First-principles data

| crystal | case | functional | remark | thermochemical threshold Eth(0 K) [eV] |
|---|---|---|---|---|
| the gas-phase dissociative electron attachment e⁻ + C2F5CH2OH → CF3CF2CHOH + H⁻ | parent molecule: 2,2,3,3,3-pentafluoro-1-propanol | r2SCAN-D4//ωB97X-D3(BJ) | not checked against measurements | 3.09 |
| Br⁺ + Sn + 2e⁻ channel in the electron ionization of gas-phase SnBr | - | CCSD(T)//ωB97X-D3(BJ) | not checked against measurements; an atom's spin-orbit lowering may be too small | 14.96 |
| the gas-phase dissociative ionization e⁻ + ZnMeBr → ZnMe + Br⁺ + 2 e⁻ | - | PBE0-D3(BJ)//ωB97X-D3(BJ) | not checked against measurements | 15.84 |
| gas-phase dissociative electron attachment e⁻ + In(OiPr) → In + OiPr⁻ | - | B2GP-PLYP-D3(BJ)//ωB97X-D3(BJ) | not checked against measurements | 1.82 |
| H⁻ + InH(OH2)⁺ ion-pair channel of gas-phase InH2(OH2) under electron impact | - | r2SCAN-D4//ωB97X-D3(BJ) | not checked against measurements | 8.04 |
| the gas-phase ion-pair formation e⁻ + Ti(OEt)3 → Ti(OEt)2⁺ + OEt⁻ + e⁻ | - | B2GP-PLYP-D3(BJ)//ωB97X-D3(BJ) | not checked against measurements | 9.25 |
| the gas-phase dissociative electron attachment e⁻ + OsI2 → OsI⁻ + I | - | CCSD(T)//ωB97X-D3(BJ) | not checked against measurements; includes a large, rough spin-orbit shift | 0.97 |
| Se(OH)2⁻ formation by electron attachment to gas-phase SeO(OH)2 with loss of a neutral oxygen atom | - | B2GP-PLYP-D3(BJ)//ωB97X-D3(BJ) | not checked against measurements | 3.33 |
| gas-phase ion-pair formation e⁻ + dmbd → CH3C(CH2)C(CH2)2⁺ + H⁻ + e⁻ | parent molecule: 2,3-dimethyl-1,3-butadiene | CCSD(T)//ωB97X-D3(BJ) | not checked against measurements | 10.91 |
| the gas-phase ion-pair formation e⁻ + CoH(CO)2 → Co(CO)2⁺ + H⁻ + e⁻ | - | CCSD(T)//ωB97X-D3(BJ) | not checked against measurements | 8.42 |
| gas-phase dissociative electron attachment e⁻ + AlMe(OH2) → Al(OH2) + CH3⁻ | - | CCSD(T)//ωB97X-D3(BJ) | not checked against measurements; a structure keeps a stray imaginary mode | 2.95 |
| e + CH2=NH → H + HCNH+ + 2e (dissociative ionization, gas phase) | parent molecule: methanimine | PBE0-D3(BJ)//ωB97X-D3(BJ) | - | 11.17 |
| gas-phase ion-pair formation e⁻ + IrCp(C2H4)2 → Ir(C2H4)2⁺ + Cp⁻ + e⁻ | - | ωB97M-V//ωB97X-D3(BJ) | not checked against measurements; a ground state's spin is unsure | 9.53 |
| gas-phase reaction e + SnH2(AsH3) → AsH3⁺ + SnH2 + 2e | - | r2SCAN-D4//ωB97X-D3(BJ) | not checked against measurements | 10.31 |
| gas-phase ion-pair formation e⁻ + AcOMe → CH3OCO⁺ + CH3⁻ + e⁻ | parent molecule: methyl acetate | PBE0-D3(BJ)//ωB97X-D3(BJ) | not checked against measurements | 11.48 |
| gas-phase ion-pair process e⁻ + Ge(SH)3 → Ge(SH)2⁺ + SH⁻ + e⁻ | - | CCSD(T)//ωB97X-D3(BJ) | not checked against measurements | 8.04 |
| gas-phase dissociative ionization e⁻ + nPrCHO → CH2CHO + C2H5⁺ + 2 e⁻ | parent molecule: butanal | ωB97M-V//ωB97X-D3(BJ) | - | 11.45 |
| gas-phase electron-impact dissociative ionization SnF4(AsH3) + e⁻ → F⁺ + SnF3(AsH3) + 2e⁻ | - | ωB97M-V//ωB97X-D3(BJ) | not checked against measurements | 22.05 |
| gas-phase dissociative ionization e⁻ + Al(tBu)Cl2 → Al(tBu)Cl + Cl⁺ + 2 e⁻ | - | B2GP-PLYP-D3(BJ)//ωB97X-D3(BJ) | not checked against measurements | 17.88 |
| O⁻ + PF2⁺ ion-pair channel of gas-phase POF2 under electron impact | - | ωB97M-V//ωB97X-D3(BJ) | not checked against measurements | 12.30 |
| gas-phase dissociative ionization e⁻ + RhCp(C2Me2) → Rh(C2Me2)⁺ + Cp + 2 e⁻ | C2Me2: 2-butyne | B2GP-PLYP-D3(BJ)//ωB97X-D3(BJ) | not checked against measurements; a ground state's spin is unsure | 11.29 |
| the gas-phase ion-pair formation e⁻ + MeC≡CMe → CH3CC⁻ + CH3⁺ + e⁻ | parent molecule: 2-butyne | PBE0-D3(BJ)//ωB97X-D3(BJ) | not checked against measurements | 12.76 |
| gas-phase negative ion formation via e⁻ + H2O → OH + H⁻ | - | r2SCAN-D4//ωB97X-D3(BJ) | not checked against measurements | 4.19 |
| gas-phase dissociative ionization e⁻ + Zr(MeCp)2Me → Zr(MeCp)2 + CH3⁺ + 2 e⁻ | - | PBE0-D3(BJ)//ωB97X-D3(BJ) | not checked against measurements | 12.85 |
| gas-phase reaction e + Ru(OH)3 → OH⁺ + Ru(OH)2 + 2e | - | B2GP-PLYP-D3(BJ)//ωB97X-D3(BJ) | not checked against measurements | 15.97 |
| gas-phase dissociative ionization e⁻ + TiCp2Cl2 → TiCp2Cl + Cl⁺ + 2 e⁻ | - | ωB97M-V//ωB97X-D3(BJ) | not checked against measurements | 15.94 |
| gas-phase dissociative electron attachment e⁻ + HfCp2(NH2) → HfCp2 + NH2⁻ | - | ωB97M-V//ωB97X-D3(BJ) | not checked against measurements; a ground state's spin is unsure | 3.96 |
| the gas-phase dissociative electron attachment e⁻ + W(NH2)3 → W(NH2)2⁻ + NH2 | - | ωB97M-V//ωB97X-D3(BJ) | not checked against measurements | 3.35 |
| O⁻ + ReBr⁺ ion-pair channel of gas-phase ReOBr under electron impact | - | r2SCAN-D4//ωB97X-D3(BJ) | not checked against measurements; includes a large, rough spin-orbit shift | 13.11 |
| the gas-phase dissociative electron attachment e⁻ + IrFCl2 → IrCl2 + F⁻ | - | r2SCAN-D4//ωB97X-D3(BJ) | not checked against measurements | 0.17 |
| gas-phase dissociative electron attachment e⁻ + BCl2(OMe) → BCl(OMe) + Cl⁻ | - | B2GP-PLYP-D3(BJ)//ωB97X-D3(BJ) | not checked against measurements | 1.56 |
| gas-phase dissociative electron attachment e⁻ + As(tBu)Cl2 → As(tBu)Cl + Cl⁻ | - | ωB97M-V//ωB97X-D3(BJ) | not checked against measurements | -0.23 |